We ran r2SCAN+rVV10 on CmHBr2 [P63/mmc] and found that its occupation number n_6d per Cm atom is 1.9, its occupation number n_5f per Cm atom is 7.1, its ε_5f − E_VBM (Cm, occupied states) is -1.96 eV, its occupation n_1s per H atom is 1.1, its occupied H 1s band center relative to the valence band maximum is -2.31 eV and its occupation n_4p per Br atom is 5.2. We ran r2SCAN + SOC on RuGa2 [Fddd] and found that its r²SCAN energy gap with spin-orbit interaction is 0.26 eV. Experiment gives it an optical gap of 0.85 eV (300 K, direct).